{"compound": "alpha-Al2O3", "space_group": "R-3c", "system": "La on Al's site next to Zn on Al's site, charge 0, spin 1/2, about C1 symmetry, nucleus: Al with 6 O at 1.85 to 1.96 Å, 1.9 Å from the atom with the most spin", "method": "HSE", "²⁷Al nuclear quadrupole coupling constant (NQCC) [MHz]": 3.35, "asymmetry of the EFG tensor": 0.72, "Voronoi atomic spin population ρ [electrons]": 0.001, "s-orbital spin population in the atom's PAW sphere [electrons]": -0.001, "d contribution to the site's PAW-sphere spin magnetisation [electrons]": 0.002}
{"compound": "monoclinic hafnium oxide", "system": "Al_Hf–Lu_Hf complex, charge -1, spin 1/2, about C1 symmetry, nucleus: Al with 6 O at 1.85 to 2.16 Å, part of the defect, 1.89 Å from the atom with the most spin", "method": "HSE", "remark": "this charge is never the stable one", "²⁷Al nuclear quadrupole coupling constant (NQCC) [MHz]": -3.28, "asymmetry of the EFG tensor": 0.43, "Voronoi atomic spin population ρ [electrons]": -0.006, "s-orbital spin population in the atom's PAW sphere [electrons]": -0.002, "PAW-sphere p spin population of the atom [electrons]": -0.003, "d contribution to the site's PAW-sphere spin magnetisation [electrons]": -0.001}